First-principles data

1. C dangling bond (backed by three Si, a C adatom on the hollow site) near the interface of SiO2 on the polar faces of 4H-SiC (model 4), 0.4 Å into the amorphous SiO$_{2}$ from interface 1, the Si face (0001) of 4H-SiC against SiO$_{2}$: HSE06 (remark: one site in one model; this method missed its lab check) trap energy E$_{T}$ − E$_{V}$ for the 0/-1 transition, with respect to the a-SiO$_{2}$ valence band 4.63 eV, (0/-1) charge transition level below the CBM of amorphous SiO$_{2}$ 2.85 eV
2. SiO$_{2}$/GaN(1-100) interface with a nearby nitrogen vacancy, d = 6.2 Å from interface 2 into GaN, NN: 4 Ga: HSE06 (remark: one site in one model; this method missed its lab check) trap energy E$_{T}$ − E$_{V}$ for the +1/0 transition, with respect to the a-SiO$_{2}$ valence band 4.29 eV, (+1/0) charge transition level below the CBM of amorphous SiO$_{2}$ 3.18 eV, trap energy E$_{T}$ − E$_{V}$ for the 0/-1 transition, with respect to the GaN valence band 3.15 eV, trap depth below the GaN conduction band edge, 0/-1 transition 0.06 eV, trap energy E$_{T}$ − E$_{V}$ for the 0/-1 transition, with respect to the a-SiO$_{2}$ valence band 4.42 eV, (0/-1) charge transition level below the CBM of amorphous SiO$_{2}$ 3.05 eV
3. V_O near the m-HfO$_{2}$(001)/a-SiO$_{2}$ interface, d = 2.5 Å from interface 1 into the monoclinic HfO$_{2}$ layer, site with 4 Hf nearest neighbours: HSE06 (remark: one site in one model; this method missed its lab check) trap energy E$_{T}$ − E$_{V}$ for the 0/-1 transition, with respect to the a-SiO$_{2}$ valence band 5.64 eV, (0/-1) charge transition level below the CBM of amorphous SiO$_{2}$ 1.83 eV, E$_{t}$ − E$_{V}$ (-1/-2, m-HfO$_{2}$) 5.50 eV, (-1/-2) charge transition level below the CBM of monoclinic HfO$_{2}$ 0.19 eV, trap energy E$_{T}$ − E$_{V}$ for the -1/-2 transition, with respect to the a-SiO$_{2}$ valence band 6.05 eV, (-1/-2) charge transition level below the CBM of amorphous SiO$_{2}$ 1.43 eV
4. an O vacancy near the interface of orthorhombic Hf0.5Zr0.5O2(100) on amorphous SiO2, 0.4 Å into the orthorhombic Hf0.5Zr0.5O2 from interface 2, at a site bonded to 1 Hf + 1 Zr: HSE06 (remark: one site in one model; a metastable level; this method missed its lab check) trap energy E$_{T}$ − E$_{V}$ for the +1/0 transition, with respect to the a-SiO$_{2}$ valence band 4.97 eV, (+1/0) charge transition level below the CBM of amorphous SiO$_{2}$ 2.50 eV
5. SiO$_{2}$ on a Si(110) substrate (model #2), Si dangling bond (backed by three Si, a centre of the Pb family) near the interface, z = 1.2 Å into Si, with z = 0 at interface 1: HSE06 (remark: one site in one model; this method failed its lab check) trap energy E$_{T}$ − E$_{V}$ for the 0/-1 transition, with respect to the a-SiO$_{2}$ valence band 4.62 eV, (0/-1) charge transition level below the CBM of amorphous SiO$_{2}$ 2.85 eV
6. an O vacancy near the interface of amorphous SiO2 on amorphous InGaZnO4, 4.3 Å into the amorphous SiO2 from interface 2, at a site bonded to 2 Si: HSE06 (remark: one site in one model; one charge is only metastable; includes a wider rearrangement of the stack; not converged with the cell's size; this method missed its lab check) trap energy E$_{T}$ − E$_{V}$ for the +2/0 transition, with respect to the a-SiO$_{2}$ valence band 3.81 eV, (+2/0) charge transition level below the CBM of amorphous SiO$_{2}$ 3.66 eV